Computed values

crystal  case  functional  remark  adsorbed-product state energy with respect to the isolated reactants (with annealing of the surface) [eV]
hydroxylated m-HfO₂(1̄11) (2.3 terminal OH/nm², 2.3 bridging OH/nm²)  reaction RuCp2 → Ru(C5H5)* + C5H5* (RuCp2 = bis(cyclopentadienyl)ruthenium), 1.31 nm² cell  optB88-vdW//r2SCAN+rVV10  not checked against measurements  0.69